Simulation summary

Formula  Space group  Case  Method  Remark  Result
CaZrO3 crystallized in a perovskite lattice  -  (110) thin film at a biaxial misfit strain of -2%, Pnma symmetry, a ≤ b in pseudocubic notation, single-domain state at 0 K, mechanically clamped  r²SCAN+rVV10 with PBEsol's Born charges and ε∞  not checked against measurements  effective out-of-plane k value over ±1 MV/cm 29.2; electric-field-induced polarisation normal to the film plane at 1 MV/cm 2.49 μC/cm2; energy-storage density W at 1 MV/cm normal to the film 1.24 J/cm³
Mo  Im-3m  Mo migration by the vacancy mechanism, self-diffusion  DFT (r2SCAN)  -  relaxation volume in the lowest-energy state -6.0 Å3; relaxation volume at the saddle point -5.9 Å3
InP  F-43m  in shear on (110) along [1-10], other stresses relaxed  DFT (r2SCAN)  -  volumetric strain at a shear strain of 1.4% 0.0 %; volumetric strain at a shear strain of 3.5% -0.1 %; volumetric strain at a shear strain of 7% -0.2 %; volumetric strain at a shear strain of 10.5% -0.3 %; volumetric strain at a shear strain of 14% -0.6 %; volumetric strain at a shear strain of 17.5% -1.0 %
OH-terminated SiO2(101) (α-cristobalite, single silanols, 4.9 OH nm⁻²)  -  etch step (*O)3TiF + HF(g) + H2O(g) → (*O)2TiF2···*OH + H2O(g) (HF adding across the Ti-O back bond, with H2O as the proton's relay; Ti in place of the reacting Si atom), lateral cell size: 1.63 nm²  HSE06-D3(BJ)//r²SCAN+rVV10  r2SCAN+rVV10 missed its lab check on barriers  ΔE‡ measured from the separated reactants -1.17 eV; reverse barrier height measured from the adsorbed product state 0.15 eV
the aqueous equilibrium [In(NH3)(H2O)5]³⁺ ⇌ [In(NH3)(OH)(H2O)4]²⁺ + H⁺  -  -  r²SCAN-D4/SMD//B3LYP-D4 with no outer waters and a literature proton hydration energy  the same calculation in ωB97M-V/SMD missed its lab check; the method's mean absolute error on like measurements is 4.0 log units  pKa (25 °C) 0.2
chlorinated monoclinic HfO2(-111) slab with a terminal Cl density of 2.3 nm⁻² and a bridging Cl density of 6.9 nm⁻²  -  butanethiol adsorbed, 1.31 nm² supercell, gas pressure 10 Pa  transition-state theory on r²SCAN+rVV10  not checked against measurements; includes the strain of a crowded layer  log10 θ_mol,eq (fractional, non-reactive) at 250 °C -8.5
O-site vacancy in amorphous quaternary In–Ga–Zn–O, In:Ga:Zn = 4:2:3  -  sample average, EF set to the CBM, μ = ½E(O2)  hybrid DFT (HSE06)  a learned potential made the glass; not checked against measurements  E_f at the most stable site (q = +2) 1.84 eV; E_f at the most stable site (q = 0) 2.40 eV
wurtzite ZnO  P63mc  Fe on Zn's site, charge +1, 5 unpaired electrons, no free-carrier scattering, averaged over directions  HSE06 (partly with r²SCAN force constants) + T-matrix and Boltzmann transport  the same calculation in r2SCAN missed its lab check on dopants that give free carriers; the defect's scattering is probably a little low; leaves out scattering by the defect's spin or reorientation  defect concentration at which κ_latt(300 K) is 10% below its defect-free value 1.4e+20 cm⁻³
Al(CH3CH(CH2)CH3)2(EtCp) adsorbed on Al/Ir-terminated IrAl(110)  -  -  rev-vdW-DF2  -  change in zero-point energy upon adsorption -0.06 eV; net Bader charge of the adsorbate 0.05 e; work function change upon adsorption at one adsorbate per 1.79 nm² -0.89 eV; highest harmonic wavenumber of the adsorbate 3069 1/cm
gas-phase dissociative ionization e⁻ + InCl2(NMe2) → InCl2⁺ + NMe2 + 2 e⁻  -  -  r²SCAN-D4//ωB97X-D3(BJ)  not checked against measurements  0 K thermochemical limit for the reaction 10.31 eV
gaseous CH3CHCH2  -  -  PBE0-D3(BJ)  -  μ 0.43 D; HOMO energy level -7.38 eV; calculated E_LUMO − E_HOMO 7.32 eV; vibrational energy at 0 K 209.3 kJ mol⁻¹; standard molar entropy at 298 K 264 J/(mol K)
CH3N(CH3)CH2CH(O)N(CH3)CH3 adsorbed on the Co(0001) surface  -  -  rev-vdW-DF2  this method missed its lab check  formation energy w.r.t. CH4(g) + NH3(g) + H2O(g) + H2(g) 4.59 eV
the reaction cyclo[CH(SiCl)CHCHCHCH]* → (Cp)* + SiCl* on Si-terminated CoSi2(111)  -  -  optB88-vdW//rev-vdW-DF2  not checked against measurements  reaction energy for separately adsorbed reactants and products 0.23 eV
hexagonal LaZnGa  No. 194  cell and coordinates from the r²SCAN meta-GGA  DFT (r2SCAN)  -  Sharvin conductance per unit area through the (0001) plane 0.183 ×10¹⁵ S/m²; Sharvin conductance per unit area through the (10-10) plane 0.241 ×10¹⁵ S/m²; Sharvin conductance per unit area through the (11-20) plane 0.249 ×10¹⁵ S/m²; Sharvin conductance per unit area through the (10-11) plane 0.248 ×10¹⁵ S/m²
Cu(001)/P4mm-PbTiO3(001)/Cu(001) junction in short circuit  -  17 cation planes thick, ending in PbO, fcc Cu strained to fit the film, abrupt single-domain model  RPBE on r²SCAN+rVV10 geometries  the same calculation in HSE06 missed its lab check; the electrode is strained by up to 8.7%; a band edge is near the Fermi level in r2SCAN+rVV10, so carriers may spill into the film  electron Schottky barrier height with polarization pointing away from the interface 1.19 eV; n-type SBH (polarization into the interface) 0.14 eV; Φp (P pointing away from the interface) 0.55 eV; φBp at the interface where P points from the film into the electrode 1.60 eV
SiMe3(OMe) adsorbed on hydroxylated monoclinic ZrO2(-111), with 4.5 bridging OH per nm²  -  coverage 0.75 per nm², intact  r²SCAN+rVV10  a bond of the surface opens  net Bader charge of the adsorbate 0.03 e; adsorbate-induced shift of the vacuum level -0.43 eV